First-principles data

Within HSE06 with spin-orbit coupling where it matters, over all directions, thortveitite-type cadmium pyroarsenate is found to have a CBM effective mass of 0.32 m₀.

MgMo₂O₄ in No. 227 was studied in r²SCAN+U+rVV10, without spin-orbit coupling, over all directions, where its CBM effective mass equals 0.55 m₀.

Within r²SCAN+rVV10, chalcopyrite copper aluminum ditelluride is found to have a CBM effective mass of 0.41 m₀.

BaCdPF in No. 129 was studied in r²SCAN+rVV10, without spin-orbit coupling, over all directions, where its CBM effective mass equals 0.30 m₀.

Within HSE06 with spin-orbit coupling where it matters, over all directions, Ba(BrO3)2 in C2/c is found to have a CBM effective mass of 1.49 m₀.

Within HSE06 with spin-orbit coupling where it matters, over all directions, Mn₂₄SnSi₇O₃₂F₁₆ in No. 8 (carriers: electrons) (remark: without spin-orbit coupling) is found to have a CBM effective mass of 0.66 m₀.

Within HSE06 with spin-orbit coupling where it matters, over all directions, Sr3Ge2B6O16 in P-1 is found to have a CBM effective mass of 0.61 m₀.

wurtzite-stannite Cu₂CdSiS₄ was studied in r²SCAN+rVV10, without spin-orbit coupling, over all directions, where its CBM effective mass equals 0.24 m₀.

CaSn(BO₃)₂ in No. 148 was studied in HSE06 with spin-orbit coupling where it matters, over all directions, where its CBM effective mass equals 0.70 m₀.

Ca₂BiO₂(AsO₄) in No. 36 was studied in HSE06 with spin-orbit coupling where it matters, over all directions, where its CBM effective mass equals 1.04 m₀.

Within r²SCAN+rVV10, Ag₂Al₂SeS₃ in No. 5 is found to have a CBM effective mass of 0.23 m₀.

Ti₃SnO₈ in No. 3 was studied in HSE06 with spin-orbit coupling where it matters, where its CBM effective mass equals 1.44 m₀.